First-principles data

Within r2SCAN with half a core hole, an O atom (neighbours Ga at 1.90 Å (which has 4 O), In at 2.12 Å (5 O), In at 2.30 Å (5 O), In at 2.59 Å (6 O); 3.93 Å from the defect) at an O vacancy (charge +2; the missing O was bonded to 1 In, 1 Ga and 1 Zn; nearest metals In at 2.2 Å, Ga at 2.4 Å, Zn at 2.7 Å, Zn at 2.8 Å and In at 3.2 Å) in amorphous InGaZnO4 (spectral broadening 1 eV, measured ZnO peak used as the energy calibration standard) (remark: such values missed their lab check; a learned potential made the glass) is found to have an onset of the O K-edge absorption (where the cross-section reaches 0.25 Mb) of 531.82 eV, a centroid of the O K-edge absorption (over 528 to 548 eV) of 538.15 eV, a peak energy of the O K-edge absorption (1st of 2 peaks) of 534.2 eV and a peak energy of the O K-edge absorption (2nd of 2 peaks) of 536.8 eV.